crystal; symmetry; method; volume [Å³/atom]
AuSnSb; F-43m; r²SCAN+D3(BJ); 25.7
Sc2RuIr; Fm-3m; PBEsol; 16.0